Calculated properties

* α-aluminium oxide (R-3c, no. 167), Mn substituting for Al (Mn<sub>Al</sub>), charge +1, 3 unpaired electrons, no free-carrier scattering, 1e20 defects/cm³, averaged over directions: HSE06 (partly with r2SCAN force constants) + T-matrix and Boltzmann transport (remark: the same calculation in r2SCAN missed its lab check on dopants that give free carriers; the defect's scattering is probably a little low; leaves out scattering by the defect's spin or reorientation) lattice thermal conductivity reduction at room temperature 7.7 %, increase in thermal resistivity at room temperature 2.2 m K/kW
* zinc-blende InAs (F-43m), Cl on As's site, charge +2, no free-carrier scattering, 1e20 defects/cm³: HSE06 (partly with r2SCAN force constants) + T-matrix and Boltzmann transport (remark: the same calculation in r2SCAN missed its lab check on dopants that give free carriers; the defect's scattering is probably a little low) lattice thermal conductivity reduction at room temperature 62 %, increase in thermal resistivity at room temperature 59 m K/kW
* alpha-gallia, O vacancy, charge +2, no free-carrier scattering, 1e20 defects/cm³, averaged over directions: HSE06 (partly with r2SCAN force constants) + T-matrix and Boltzmann transport (remark: the same calculation in r2SCAN missed its lab check on dopants that give free carriers; the defect's scattering is probably a little low; the change in the bonds probably reaches beyond the atoms calculated; a lower structure may have been missed; this charge state may not be the stable one) lattice thermal conductivity reduction at room temperature 14 %, increase in thermal resistivity at room temperature 12 m K/kW
* beta-silicon carbide, Zr substituting for C (Zr<sub>C</sub>), charge +2, Zr relaxed off the site, like an interstitial beside a vacancy, no free-carrier scattering, 1e20 defects/cm³: PBEsol (partly with r2SCAN force constants) + T-matrix and Boltzmann transport (remark: the same calculation in r2SCAN missed its lab check on dopants that give free carriers; the defect's scattering is probably a little low; may not be converged in the phonon mesh; from a small supercell, whose images affect the defect strongly) lattice thermal conductivity reduction at room temperature 71 %, increase in thermal resistivity at room temperature 5.0 m K/kW
* B4 zinc(II) oxide, Be substituting for Zn (Be<sub>Zn</sub>), neutral, 1e20 defects/cm³, averaged over directions: PBEsol (partly with r2SCAN force constants) + T-matrix and Boltzmann transport (remark: the same calculation in r2SCAN missed its lab check) lattice thermal conductivity reduction at room temperature 19 %, increase in thermal resistivity at room temperature 5.0 m K/kW
* diamond cubic silicon, substitutional vanadium dopant, charge -1, 2 unpaired electrons, no free-carrier scattering, 1e20 defects/cm³: HSE06 (partly with r2SCAN force constants) + T-matrix and Boltzmann transport (remark: the same calculation in r2SCAN missed its lab check on dopants that give free carriers; leaves out scattering by the defect's spin or reorientation; from a small supercell, whose images affect the defect strongly) lattice thermal conductivity reduction at room temperature 50 %, increase in thermal resistivity at room temperature 5.7 m K/kW
* beta-silicon nitride (P6<sub>3</sub>/m, no. 176), Cr substituting for Si (Cr<sub>Si</sub>), neutral, 2 unpaired electrons, 1e20 defects/cm³, averaged over directions: PBEsol (partly with r2SCAN force constants) + T-matrix and Boltzmann transport (remark: the same calculation in r2SCAN missed its lab check; leaves out scattering by the defect's spin or reorientation; this method makes the pure crystal's conductivity far too high; a defect's relative effect may be much too large) lattice thermal conductivity reduction at room temperature 47 %
* zinc blende boron phosphide, Cu in an interstitial position (Cu<sub>i</sub>), charge +1, no free-carrier scattering, 1e20 defects/cm³: PBEsol (partly with r2SCAN force constants) + T-matrix and Boltzmann transport (remark: the same calculation in r2SCAN missed its lab check on dopants that give free carriers) lattice thermal conductivity reduction at room temperature 63 %, increase in thermal resistivity at room temperature 3.5 m K/kW
* monoclinic hafnium dioxide, Sn substituting for Hf (Sn<sub>Hf</sub>), charge -2, no free-carrier scattering, 1e20 defects/cm³, averaged over directions: r2SCAN + T-matrix and Boltzmann transport (remark: this method missed its lab check on dopants that give free carriers; the defect's scattering is probably a little low; the host's anharmonic force constants fit less well than usual) lattice thermal conductivity reduction at room temperature 17 %, increase in thermal resistivity at room temperature 16 m K/kW
* cubic gallium(III) arsenide, As vacancy, charge +1, no free-carrier scattering, 1e20 defects/cm³: r2SCAN + T-matrix and Boltzmann transport (remark: this method missed its lab check on dopants that give free carriers; the defect's scattering is probably a little low; a lower structure may have been missed; this charge state may not be the stable one) lattice thermal conductivity reduction at room temperature 62 %, increase in thermal resistivity at room temperature 39 m K/kW
* rock salt magnesia, Fe in an interstitial position (Fe<sub>i</sub>), charge +2, 4 unpaired electrons, no free-carrier scattering, 1e20 defects/cm³: HSE06 (partly with r2SCAN force constants) + T-matrix and Boltzmann transport (remark: the same calculation in r2SCAN missed its lab check on dopants that give free carriers; the defect's scattering is probably a little low; leaves out scattering by the defect's spin or reorientation) lattice thermal conductivity reduction at room temperature 43 %, increase in thermal resistivity at room temperature 14 m K/kW
* zinc blende GeSi, B substituting for Si (B<sub>Si</sub>), ordered model, charge -1, no free-carrier scattering, 1e20 defects/cm³: HSE06 (partly with r2SCAN force constants) + T-matrix and Boltzmann transport (remark: the same calculation in r2SCAN missed its lab check on dopants that give free carriers; the real, disordered material conducts heat much less well) lattice thermal conductivity reduction at room temperature 21 %, increase in thermal resistivity at room temperature 2.0 m K/kW
* AlSb (aluminum antimonide) (F-43m, no. 216), As substituting for Al (As<sub>Al</sub>), neutral, 1e20 defects/cm³: PBEsol (partly with r2SCAN force constants) + T-matrix and Boltzmann transport (remark: the same calculation in r2SCAN missed its lab check; from a small supercell, whose images affect the defect strongly) lattice thermal conductivity reduction at room temperature 58 %, increase in thermal resistivity at room temperature 34 m K/kW
* wurtzite aluminum nitride (P6<sub>3</sub>mc, no. 186), La substituting for Al (La<sub>Al</sub>), neutral, 1e20 defects/cm³, averaged over directions: r2SCAN + T-matrix and Boltzmann transport (remark: this method missed its lab check) lattice thermal conductivity reduction at room temperature 69 %, increase in thermal resistivity at room temperature 6.4 m K/kW
* rutile SnO2 (P42/mnm), Ga on Sn's site, charge -1, no free-carrier scattering, 1e20 defects/cm³, averaged over directions: PBEsol (partly with r2SCAN force constants) + T-matrix and Boltzmann transport (remark: the same calculation in r2SCAN missed its lab check on dopants that give free carriers; the defect's scattering is probably a little low) lattice thermal conductivity reduction at room temperature 8.2 %, increase in thermal resistivity at room temperature 2.3 m K/kW
* C (Fd-3m), Mg on C's site, charge -2, no free-carrier scattering, 1e20 defects/cm³: HSE06 (partly with r2SCAN force constants) + T-matrix and Boltzmann transport (remark: the same calculation in r2SCAN missed its lab check on dopants that give free carriers; from a small supercell, whose images affect the defect strongly) lattice thermal conductivity reduction at room temperature 72 %, increase in thermal resistivity at room temperature 0.98 m K/kW
* α-gallium(III) nitride, Fe substituting for Ga (Fe<sub>Ga</sub>), neutral, 5 unpaired electrons, 1e20 defects/cm³, averaged over directions: r2SCAN + T-matrix and Boltzmann transport (remark: this method missed its lab check; leaves out scattering by the defect's spin or reorientation) lattice thermal conductivity reduction at room temperature 9.7 %, increase in thermal resistivity at room temperature 0.45 m K/kW
* zinc blende aluminium phosphide, Y substituting for Al (Y<sub>Al</sub>), neutral, 1e20 defects/cm³: r2SCAN + T-matrix and Boltzmann transport (remark: this method missed its lab check) lattice thermal conductivity reduction at room temperature 59 %, increase in thermal resistivity at room temperature 14 m K/kW
* zinc blende aluminum arsenide, Se substituting for As (Se<sub>As</sub>), charge +1, no free-carrier scattering, 1e20 defects/cm³: HSE06 (partly with r2SCAN force constants) + T-matrix and Boltzmann transport (remark: the same calculation in r2SCAN missed its lab check on dopants that give free carriers; the defect's scattering is probably a little low; the change in the bonds probably reaches beyond the atoms calculated) lattice thermal conductivity reduction at room temperature 12 %, increase in thermal resistivity at room temperature 1.4 m K/kW
* BN (boron nitride) (F-43m, no. 216), C in an interstitial position (C<sub>i</sub>), charge +1, 1 unpaired electron, no free-carrier scattering, 1e20 defects/cm³: PBEsol (partly with r2SCAN force constants) + T-matrix and Boltzmann transport (remark: the same calculation in r2SCAN missed its lab check on dopants that give free carriers; the defect's scattering is probably a little low; leaves out scattering by the defect's spin or reorientation; from a small supercell, whose images affect the defect strongly) lattice thermal conductivity reduction at room temperature 57 %, increase in thermal resistivity at room temperature 1.5 m K/kW
* ZnInGaO4 (R3m), Au on Zn's site, ordered model, charge +1, no free-carrier scattering, 1e20 defects/cm³, averaged over directions: HSE06 (partly with r2SCAN force constants) + T-matrix and Boltzmann transport (remark: the same calculation in r2SCAN missed its lab check on dopants that give free carriers; the defect's scattering is probably a little low; the real, disordered material conducts heat much less well; probably a little high, from the phonon mesh) lattice thermal conductivity reduction at room temperature 33 %, increase in thermal resistivity at room temperature 19 m K/kW